Within BEEF-vdW on rev-vdW-DF2 geometries, an ordered monolayer of the thiol C6H5F9S (R-SH → RS* + ½ H2, R = 1H,1H,2H,2H-perfluorohexyl) on pristine Cu(100) (grafting density 2.25 molecules/nm², 1 per simulation cell) (remark: this kind of calculation missed its lab check; without the metal adatoms that real thiolates bind; such changes were mostly too negative) is found to have a coating-induced work function change of -0.52 eV.
Within LAK on r2SCAN geometries, an O atom (bonded to 2 In and 2 Zn; 2.80 Å from the defect) at interstitial H (charge -1; as H on metal; nearest metals In at 1.9 Å, In at 2.0 Å, Zn at 2.5 Å, Zn at 2.8 Å and In at 3.0 Å) in amorphous In-Zn mixed oxide with a molar In-to-Zn ratio of 2:1 (remark: such values missed their lab check; a learned potential made the glass; usually not the lowest form at this charge) is found to have a ¹⁷O NMR quadrupolar coupling parameter C_Q of 1.40 MHz.
Within optB88-vdW//rev-vdW-DF2, the reaction SiH2I2* → SiH2I* + I* on Co/Si-terminated CoSi(100) precovered with 1.3 iPr-amd per nm² (1.56 nm² cell, iPr-amd: N,N'-diisopropylacetamidinate) (remark: not checked against measurements) is found to have a ΔE of reaction with adsorbates at infinite separation of -0.93 eV.
HF2⁻ attack on a Sn(OH)2F-OSn(OH)3 cluster representing SnO2 with Sn–O bond rupture in aqueous medium (3 added explicit waters, c(etchant) = 1 mol/L, via initial addition of the new group to the metal) was studied in ωB97M-V/SMD//B3LYP-D4 (remark: this method missed its lab check; the metal has fewer neighbors than in many solids, so may react far more easily than its film; the metal may hold too few waters; ωB97M-V's barriers on metals are below measured ones; forms with a further bridge, which can be much lower, were left out), where its free energy of activation ΔG_act (25 °C, max. rise from reactants or any prior minimum) equals 77.5 kJ/mol and its log10 of the Eyring rate constant per bond (s⁻¹) at 25 °C and 1 M etchant equals -0.8.
Within r2SCAN, an O atom (bonded to 4 Zn; 2.79 Å from the defect) at interstitial H (charge -1; as H on metal; nearest metals Zn at 1.7 Å, Zn at 1.7 Å, Zn at 2.2 Å, Zn at 2.8 Å and Zn at 3.4 Å) in amorphous Ga-Zn mixed oxide with a molar Ga-to-Zn ratio of 1:5 (remark: such values missed their lab check; a learned potential made the glass; usually not the lowest form at this charge) is found to have a ¹⁷O NMR quadrupolar coupling parameter C_Q of -1.86 MHz and an electric field gradient asymmetry parameter of 0.84.
the reaction Rh(acac)(cod)* → Rh(cyclo[CCH2CH2CHCHCH2CH2CH])(acac)* + H* on Rh(211) precovered with 5.6 Al per nm² (1.78 nm² cell, acac: acetylacetonate, cod: 1,5-cyclooctadiene) was studied in harmonic transition-state theory on RPBE//rev-vdW-DF2 (remark: may be too fast, as any rise to the separated fragments isn't counted), where its log10 of the probability of reaction per surface impingement from the gas at 300 °C equals -5.0.
Within RPBE//rev-vdW-DF2, SiHCl3 adsorbed on Si-terminated C54-TiSi2(111) precovered with 10.3 Cl per nm² (1.36 nm² cell) (remark: the same calculation in rev-vdW-DF2 missed its lab check on clean surfaces; the surface itself rearranges; the layer rearranges into a lower form than its reference; the layer has a lower arrangement that the search missed; may include a further rebuilding of the surface) is found to have an E_ads (negative if bound) of 0.26 eV.
The Mg_Ga-Vac_Ga associate in β-Ga2O3 in C2/m (first Ga site 4-coordinate by O, mean 1.84 Å, second Ga site 6-coordinate by O, mean 2.00 Å, spin-only moments 2 μB (charge -2) and 1 μB (charge -3), charge -3 in a higher-lying local minimum) was studied in HSE06 + one-dimensional multiphonon theory (remark: the pair isn't bound at some charges; its two charges lie on unlike sites; from an extrapolated curve; such values missed their lab check badly, and real capture can be far faster), where its electron trapping cross-section at 300 K, direct multiphonon mechanism, trap charge -2 before capture equals 3.2e-19 cm², its electron trapping cross-section at 150 K, direct multiphonon mechanism, trap charge -2 before capture equals 4.1e-20 cm², its electron trapping cross-section at 450 K, direct multiphonon mechanism, trap charge -2 before capture equals 7.8e-19 cm², its electron capture coefficient C_n at 300 K by direct multiphonon capture, initial charge state -2 equals 7.2e-12 cm³/s and its local Arrhenius activation energy of the electron-capture cross-section σ_n at about 300 K, trap charge -2 before capture equals 0.06 eV.
Within RPBE ΔSCF on r2SCAN+rVV10 geometries, a C atom (bonded to 3 H and C) of intact adsorbed Pt(MeCp)Me3 on pristine W(110) (coverage 0.88 × 10¹⁴ cm⁻²) (remark: its lab check passed, but had no case like this; partly dissociated, with a bond stretched by over 18%; at best metastable, as a reacted form is lower) is found to have a C 1s core-level binding energy relative to E_F (calibrated against one experimental peak) of 284.83 eV.
Within PBEsol on rescaled r2SCAN geometries, a free-standing [0001] NW (diameter 0.82 nm) of trigonal Al3Pd2 in P-3m1 (17 atoms/cell, cell formula Al10Pd7) (remark: this method missed its lab check on elements' work functions) is found to have a work function Φ of 4.45 eV.
Within r2SCAN-D4//ωB97X-D3(BJ) (ωB97X-V for some structures), the post-reaction complex for the gas-phase ligand metathesis MoHCl4 + AlH3 → MoH2Cl3 + AlH2Cl (multiplicity: doublet) (remark: not checked against measurements) is found to have a 298 K enthalpy referenced to the isolated reactants of -231.5 kJ/mol.
Within rev-vdW-DF2, IrCp(CO)2 adsorbed on Ir(111) precovered with 1.2 (Cp) per nm² (simulation cell of 1.61 nm² in the surface plane) (remark: an adsorbate's ring lies on the surface, and has nearly left its metal) is found to have a shortest bond from adsorbate Ir to surface Ir of 2.58 angstrom, a minimum adsorbate–surface C–Ir distance of 1.97 angstrom, a length of the longest C-C bond within the adsorbed species of 1.52 angstrom, a r_max(Ir–C), adsorbate-internal bonds of 2.14 angstrom and a r_max(C–O), adsorbate-internal bonds of 1.19 angstrom.